Computed values

crystal; space group; method; calculated lowest direct bandgap [eV]
C16H24B2P2; #2; PBEsol+D3(BJ); 4.104